[HISS] monoclinic HfO2, aluminum-on-hafnium substitution complexed with an oxygen vacancy, 3-coordinate O site, mean O–Hf bond length 2.08 Å, spin-only moments 0 μB (charge +1) and 1 μB (charge 0) (remark: such values missed their lab check): vertical PL energy, conduction band electron captured by the defect at q = +1 = 0.45 eV, vertical optical ionization energy, electron to the conduction band, initial charge state 0 = 2.94 eV
[RPBE//rev-vdW-DF2] O3 on CH2CHCH2-precovered Ir(111) (2.9 CH2CHCH2/nm²), A = 1.03 nm² (remark: the same calculation in rev-vdW-DF2 missed its lab check on clean surfaces; an adsorbed state may be short-lived; it may split as it lands): adsorption energy, with more negative values meaning stronger binding = -1.56 eV
[LAK on r2SCAN geometries] amorphous mixed oxide of indium, gallium and zinc in the atomic proportions 10:1:1, O atom (bonded to 3 In at 2.07 to 2.15 Å), no defects, quench #5 (remark: such values missed their lab check; a learned potential made the glass): C_Q (e²qQ/h) of ¹⁷O = 4.59 MHz
[PBEsol] non-polar orthorhombic (Pbcn) Hf0.75Zr0.25O2 with La on 6.25% of the cation sites and compensating vacancies on 1.56% of the O sites, stress-free, one quasi-random Hf23Zr7La2O63 cell (remark: not checked against measurements): min(a_pc, b_pc, c_pc) = 4.995 Å, intermediate pseudo-cubic cell parameter = 5.205 Å, longest pseudocubic lattice parameter = 5.629 Å
[ωB97M-V//ωB97X-D3(BJ)] protonolysis reaction Ta(CH3)3Cl2(g) + CH3CH2OH(g) → Ta(CH3CH2O)(CH3)3Cl(g) + HCl(g) (remark: this method missed its lab check on transition metals' reaction enthalpies): enthalpy change of the reaction at 298 K = -17.6 kJ mol⁻¹, molar Gibbs energy change on reaction at 100 °C and a pressure of 1 bar = -13.1 kJ mol⁻¹, molar Gibbs energy change on reaction at 200 °C and a pressure of 1 bar = -11.5 kJ mol⁻¹, molar Gibbs energy change on reaction at 300 °C and a pressure of 1 bar = -9.9 kJ mol⁻¹, molar Gibbs energy change on reaction at 400 °C and a pressure of 1 bar = -8.3 kJ mol⁻¹
[PBE0-D3(BJ)/SMD//B3LYP-D4] aqueous oxidation of the Ge-H bond of GeH2(SiH3)-H (a SiGe cluster model) by H2O2 with HF, concerted oxidation pathway, 3 extra explicit waters, 1 mol L⁻¹ pre-associated etchant (remark: this method missed its lab check; the change with temperature is unreliable; B3LYP-D4 and ωB97M-V disagree, so the saddle may be misplaced; ωB97M-V's barriers for Ge and SiGe are far above those from measured etch rates): log10 of the Eyring rate constant per bond (s⁻¹) at 80 °C and 1 M preassociated etchant = -6.3
[binary-encounter-Bethe (BEB) theory on G0W0 levels//ωB97X-D3(BJ)] gaseous Rh(PF3)2, name: bis(trifluorophosphine)rhodium (remark: not checked against measurements): total electron impact ionisation cross-section at 10 eV = 0.448 Å², total electron impact ionisation cross-section at 12 eV = 1.33 Å², total electron impact ionisation cross-section at 15 eV = 2.68 Å², total electron impact ionisation cross-section at 20 eV = 5.53 Å², total electron impact ionisation cross-section at 30 eV = 10.9 Å², total electron impact ionisation cross-section at 50 eV = 16.2 Å²
[BEEF-vdW on rescaled rev-vdW-DF2 geometries] single Pt-for-Ti substitution 5.1 Å under the mixed Si–Ti termination of TiSi(210), b shortest, a longest axis (b < c < a) (remark: the same calculation in rev-vdW-DF2 missed its lab check on pure metals): substitution energy of Pt for Ti relative to bulk Pt and bulk Ti = 1.73 eV
[binary-encounter-Bethe (BEB) theory on G0W0 levels//ωB97X-D3(BJ)] gaseous ZrCl2(OMe)2, name: dichlorodimethoxozirconium (remark: not checked against measurements): maximum total ionisation cross section by electron impact = 20.6 Å², electron energy at the ionization cross section maximum = 76 eV
[ωB97X-D3(BJ)] gas-phase ligand transfer Hf(N(CH3)2)4 + Si2H6 -> HfH(N(CH3)2)3 + CH3N(CH3)SiH2SiH3: molar activation entropy from infinitely separated reactants along the singlet reaction path at 1 bar and 298 K = -205.1 J/(mol K), zero-point energy correction to the activation enthalpy from separated reactants (singlet pathway) = 12.4 kJ mol⁻¹
[HSE06] interstitial H near the interface of HfO2 on Ge(001), 2.3 Å into the Ge from interface 2, the lower (001) face of Ge against HfO2, bonded to 2 Ge at charge +1, bonded to 1 Ge at charge -1 (remark: one site in one model; shallow levels aren't counted; its depth differs with its charge): stable charge state throughout the Ge band gap = -1 e
[RPBE//rev-vdW-DF2] reaction Ta(CH3)3Cl2(g) + (CH3)3CNH2(g) → TaN(s) + 5/4 CH2CCH2(g) + 13/4 CH4(g) + 2 HCl(g) (remark: this method missed its lab check, putting depositions too far uphill): E_elec(products) − E_elec(reactants) = 0.50 eV, reaction Gibbs energy at 200 °C with all gaseous species at partial pressures of 1 bar = -2.57 eV, reaction Gibbs energy at 300 °C with all gaseous species at partial pressures of 1 bar = -3.12 eV, reaction Gibbs energy at 400 °C with all gaseous species at partial pressures of 1 bar = -3.66 eV
[HSE06+D3(BJ)] oxygen vacancy with an added nitrogen atom near the interface of amorphous Al2O3 deposited on monolayer WSe2, 1.7 Å deep in a-Al2O3, measured from interface 1 (remark: one site in one model; this method missed its lab check): isotropic N-14 hyperfine coupling constant of the atom with the largest spin density, charge state 0 = 26.6 MHz
[HSE06] In/Gd co-substituted wurtzite AlN with cation-site fractions of 8.33% In and 8.33% Gd, stress-free, Al40In4Gd4N48 SQS supercell, one configuration (remark: the same calculation in r2SCAN+rVV10 missed its lab check): thickness-mode electromechanical coupling coefficient kt² = 6.8 %
[HSE06] β-Ga2O3, carbon interstitial, charge +1, spin 1/2, about C1 symmetry, nucleus: Ga with 6 O at 1.92 to 2.07 Å, 2.68 Å from the atom with the most spin (remark: this charge is never the stable one; the isotropic part lacks core polarization): ⁶⁹Ga isotropic hyperfine coupling = 196 MHz, b(⁶⁹Ga) (axial hf term, A∥ = a + 2b) = 5.69 MHz
[r2SCAN] a-InGaO (In:Ga = 1:5), O atom (bonded to 1 In and 2 Ga; 3.69 Å from the defect) at an O vacancy (charge +2; the missing O was bonded to 4 Ga; nearest metals Ga at 2.1 Å, Ga at 2.3 Å, Ga at 2.4 Å, Ga at 2.7 Å and Ga at 3.1 Å) (remark: not checked against measurements; a learned potential made the glass; includes a lasting rearrangement of the glass; without the cell's charged background, about 0.2 eV higher per unit of positive charge; with the core hole its sign may differ): initial-state chemical shift of the O 1s binding energy from its mean in the defect-free film = 0.63 eV, initial-state O 1s core-level shift (CLS) from the same atom's binding energy in the pristine structure = 0.50 eV